First-principles data

With PET-OMat-S (machine-learned potential), we obtain for Si in I4/mmm, #139 an energy relative to the β-tin structure of 170.9 meV/atom.
With PET-MAD-S 1.6 (machine-learned potential), we obtain for bcc Sn an energy relative to the β-tin structure of 105.7 meV/atom.